Q: What does DFT (r2SCAN) give for an O atom (bonded to 4 In; to 4 In and 1 Zn without the defect; 2.88 Å from the defect) at interstitial H (charge +1; as a hydroxyl; nearest metals Zn at 2.6 Å, Ga at 2.6 Å, Zn at 2.7 Å, In at 2.8 Å and In at 3.2 Å) in InGaZnO$_{4}$ quenched into the amorphous state at 3 K ps⁻¹ (remark: not checked against measurements; a learned potential made the glass; includes a lasting rearrangement of the glass; without the cell's charged background, about 0.2 eV higher per unit of positive charge; with the core hole its sign may differ)?
A: The initial-state O 1s core-level shift (CLS) from the mean O binding energy in the defect-free film is -0.38 eV and the initial-state chemical shift of the O 1s XPS binding energy from the same atom's defect-free value is -0.41 eV.